First-principles data

## ScPd2In4 intermetallic [No. 123]
r2SCAN meta-GGA results
lightness in the CIE L*a*b* color space: 76
CIE 1976 a* coordinate: 3
b*: 5
CIELAB chroma: 6

## Y2Cu3Zn intermetallic [No. 8]
r2SCAN meta-GGA results
lightness in the CIE L*a*b* color space: 83
CIE 1976 a* coordinate: 3
b*: 15
CIELAB chroma: 16

## Nb3Au intermetallic [No. 65]
r2SCAN meta-GGA results
lightness in the CIE L*a*b* color space: 83
CIE 1976 a* coordinate: 2
b*: 4
CIELAB chroma: 5

## Mo5CrSi2 [P-4m2]
r2SCAN meta-GGA results
lightness in the CIE L*a*b* color space: 82
CIE 1976 a* coordinate: 0.00
b*: 2
CIELAB chroma: 2

## BaPt4Ga6 [P-6m2]
r2SCAN meta-GGA results
lightness in the CIE L*a*b* color space: 84
CIE 1976 a* coordinate: -1
b*: 11
CIELAB chroma: 11

## Y3Ru4Ga4 intermetallic [No. 217]
r2SCAN meta-GGA results
lightness in the CIE L*a*b* color space: 73
CIE 1976 a* coordinate: 3
b*: -3
CIELAB chroma: 4

## cobalt nickel zinc nitride (Co2NiZnN) [No. 123]
r2SCAN meta-GGA results
lightness in the CIE L*a*b* color space: 74
CIE 1976 a* coordinate: 2
b*: 10
CIELAB chroma: 11

## rubidium lithium copper fluoride (RbLi4Cu3F12) [No. 204]
r2SCAN meta-GGA results
lightness in the CIE L*a*b* color space: 35
CIE 1976 a* coordinate: -3
b*: 4
CIELAB chroma: 5

## LaPd4Cu intermetallic [No. 65]
r2SCAN meta-GGA results
lightness in the CIE L*a*b* color space: 81
CIE 1976 a* coordinate: 0.00
b*: 1
CIELAB chroma: 1

## yttrium iron phosphide (YFe2P2) [No. 139]
r2SCAN meta-GGA results
lightness in the CIE L*a*b* color space: 73
CIE 1976 a* coordinate: 2
b*: 6
CIELAB chroma: 7

## Ti2IrAl intermetallic [No. 216]
r2SCAN meta-GGA results
lightness in the CIE L*a*b* color space: 81
CIE 1976 a* coordinate: -3
b*: 6
CIELAB chroma: 7

## ScMgPd2Ga2 intermetallic [No. 164]
r2SCAN meta-GGA results
lightness in the CIE L*a*b* color space: 75
CIE 1976 a* coordinate: 13
b*: 5
CIELAB chroma: 14